DFT results

amorphous InGaZnO4 of low density (5.24 g/cm³), O atom (neighbours Zn at 1.97 Å (which has 4 O), In at 2.04 Å (5 O), In at 2.05 Å (3 O); 5.2 Å from the defect) at an O vacancy holding one H (charge 0; as H on metal; the missing O was bonded to 2 Ga and 2 Zn; nearest metals Ga at 1.7 Å, Zn at 2.5 Å, Ga at 2.9 Å, In at 3.3 Å and Zn at 3.5 Å) by LAK on r2SCAN geometries (remark: not checked against measurements; a learned potential made the glass; this form is never the stable one in HSE06) => isotropic ¹⁷O hyperfine coupling -69.8 MHz, principal ¹⁷O hyperfine value (smallest in size) -56.7 MHz, principal ¹⁷O hyperfine value (middle in size) -56.9 MHz, principal ¹⁷O hyperfine value (largest in size) -95.7 MHz